{"formula": "Zr₃C", "sg": "#71", "xc": "r2SCAN meta-GGA", "volume-normalised absorption cross-section of a small spherical particle in water over 400–700 nm [μm²/μm³]": 17, "volume-normalised absorption cross-section of a small spherical particle in water over 700–1350 nm [μm²/μm³]": 6.5}
{"formula": "Hf₂ZnAl₃", "sg": "#166", "xc": "r2SCAN meta-GGA", "volume-normalised absorption cross-section of a small spherical particle in water over 400–700 nm [μm²/μm³]": 11, "volume-normalised absorption cross-section of a small spherical particle in water over 700–1350 nm [μm²/μm³]": 3.9}
{"formula": "HfNb2Sb", "sg": "Cmcm", "xc": "r2SCAN meta-GGA", "volume-normalised absorption cross-section of a small spherical particle in water over 400–700 nm [μm²/μm³]": 12, "volume-normalised absorption cross-section of a small spherical particle in water over 700–1350 nm [μm²/μm³]": 4.7}
{"formula": "Ni₄InSn₆", "sg": "#121", "xc": "r2SCAN meta-GGA", "volume-normalised absorption cross-section of a small spherical particle in water over 400–700 nm [μm²/μm³]": 14, "volume-normalised absorption cross-section of a small spherical particle in water over 700–1350 nm [μm²/μm³]": 4.9}
{"formula": "La2Rh2Sn3", "sg": "C2/m", "xc": "r2SCAN meta-GGA", "volume-normalised absorption cross-section of a small spherical particle in water over 400–700 nm [μm²/μm³]": 16, "volume-normalised absorption cross-section of a small spherical particle in water over 700–1350 nm [μm²/μm³]": 6.2}
{"formula": "La₂Ag₄Zn₅", "sg": "#69", "xc": "r2SCAN meta-GGA", "volume-normalised absorption cross-section of a small spherical particle in water over 400–700 nm [μm²/μm³]": 22, "volume-normalised absorption cross-section of a small spherical particle in water over 700–1350 nm [μm²/μm³]": 5.2}
{"formula": "Ti₂SnP", "sg": "#160", "xc": "r2SCAN meta-GGA", "volume-normalised absorption cross-section of a small spherical particle in water over 400–700 nm [μm²/μm³]": 12, "volume-normalised absorption cross-section of a small spherical particle in water over 700–1350 nm [μm²/μm³]": 5.4}
{"formula": "PdPt5Cu6", "sg": "P2/m", "xc": "r2SCAN meta-GGA", "volume-normalised absorption cross-section of a small spherical particle in water over 400–700 nm [μm²/μm³]": 18, "volume-normalised absorption cross-section of a small spherical particle in water over 700–1350 nm [μm²/μm³]": 3.8}
{"formula": "Ca₂Mg₃Pd", "sg": "#166", "xc": "r2SCAN meta-GGA", "volume-normalised absorption cross-section of a small spherical particle in water over 400–700 nm [μm²/μm³]": 42, "volume-normalised absorption cross-section of a small spherical particle in water over 700–1350 nm [μm²/μm³]": 3.1}
{"formula": "Nb₂CS MAX phase", "xc": "r2SCAN meta-GGA", "volume-normalised absorption cross-section of a small spherical particle in water over 400–700 nm [μm²/μm³]": 23, "volume-normalised absorption cross-section of a small spherical particle in water over 700–1350 nm [μm²/μm³]": 3.4}
{"formula": "CaMg₉Au₂", "sg": "#141", "xc": "r2SCAN meta-GGA", "volume-normalised absorption cross-section of a small spherical particle in water over 400–700 nm [μm²/μm³]": 15, "volume-normalised absorption cross-section of a small spherical particle in water over 700–1350 nm [μm²/μm³]": 2.5}
{"formula": "Y4InSi3", "sg": "Pmm2", "xc": "r2SCAN meta-GGA", "volume-normalised absorption cross-section of a small spherical particle in water over 400–700 nm [μm²/μm³]": 14, "volume-normalised absorption cross-section of a small spherical particle in water over 700–1350 nm [μm²/μm³]": 8.1}